Calculated properties

HSEsol gives orthorhombic AlB₂PAs₂ (space group Imm2) (+2.4% axial strain in the [010] direction) a calculated E_gap of 1.26 eV. HSE12s gives tetragonal Al₃Ti₄ (space group I4/mmm) a calculated E_gap of 0.00 eV. HSE06 gives orthorhombic ordered Ge₀.₅Sn₀.₅O₂ (space group Cmmm) a calculated E_gap of 2.93 eV. r2SCAN-L predicts that rhombohedral ordered Si₀.₅Ge₀.₂₅Sn₀.₂₅ (space group R3m) (+0.8% equibiaxial strain in (0001)) (remark: doubtful: the gap is so narrow that the bands may be crossed or inverted) has a calculated E_gap of 0.04 eV. M06-SX gives monoclinic CdAg₂GeSe₂Te₂ (space group C2) (-1% axial strain in the [010] direction) a calculated E_gap of 0.85 eV. B1WC predicts that LT-PtTiGe (-0.75% axial strain in the [110] direction) has a calculated E_gap of 1.75 eV. HSE06 gives tetragonal Al₂BP₂As (space group I4̄m2) (-2.4% equibiaxial strain in (001), other strain components zero) a calculated E_gap of 1.41 eV. HSE06 gives tetragonal IrNbTa₂ (space group P4/mmm) a calculated E_gap of 0.00 eV.